Computed values

PBEsol predicts that BaSrMgIn [F-43m, No. 216] has a mean atomic volume of 35.2 Å^3/atom. HSE06 gives the point defect Ag_Zn in Ru2ZnAl3 [P4/mmm, No. 123] (1/4 substitution) an energy of substitution of 0.19 eV.